## BiMn2SbO6 (R3), (0001) plane strained biaxially by +2.25%, remaining dimensions unchanged
PBEsol results
magnetization M: 0.80 Bohr magnetons per atom

## B2 CoFe
LDA (VWN) results
magnetization M: 2.19 Bohr magnetons per atom
expt.: saturation moment per atom = 2.35 μB (CsCl type (B2), atomically ordered)

## HfTaV2S8 (P2/m)
LDA results
remark: doubtful: the cells may be in different spin or electronic states, so their differences needn't come from the stated change
magnetization M: 0.14 Bohr magnetons per atom

## MnAuNiIn (P4/nmm)
LDA results
magnetization M: 1.00 Bohr magnetons per atom

## Ta3FeS6 (P6_322), ε_[0001] = -1.5%, uniaxial
r2SCAN results
magnetization M: 0.09 Bohr magnetons per atom

## AgV3F10 (Fdd2)
PBE+U results
magnetization M: 0.43 Bohr magnetons per atom

## CrFe3O6 (R3), -2% biaxial strain in the (0001) plane
PBEsol results
magnetization M: 0.20 Bohr magnetons per atom

## double perovskite Ba2FeMoO6 (Fm-3m)
PBEsol results
magnetization M: 0.40 Bohr magnetons per atom
expt.: saturation moment per atom = 0.3 μB (double perovskite, polycrystal, high-field value, low temperature, SQUID magnetometry)

## TiVO4, 2D sheet, uniaxial ΔL/L0 = +0.75% along the in-plane direction orthogonal to a shortest lattice vector
WC results
magnetization M: 0.17 Bohr magnetons per atom

## Cr4OS3I4 (Pmm2)
r2SCAN results
magnetization M: 1.00 Bohr magnetons per atom

## Ti8BiO7 (Cmmm), (001)-plane biaxial strain: +2.4%
PBE results
magnetization M: 0.05 Bohr magnetons per atom

## MgHfFe2Pt2 (Imm2)
PBE results
magnetization M: 0.81 Bohr magnetons per atom

## Fe2AsBr (P3m1), pressure: 4 GPa
HSE06 results
magnetization M: 0.10 Bohr magnetons per atom

## TiAu (Pm-3m), lattice parameters set to TiPd values
r2SCAN results
magnetization M: 0.53 Bohr magnetons per atom

## MnRuPtNi5 (Immm)
AM05 results
magnetization M: 0.91 Bohr magnetons per atom

## rutile VO2 (P42/mnm), -1% uniaxial strain along [001]
r2SCAN+rVV10 results
magnetization M: 0.33 Bohr magnetons per atom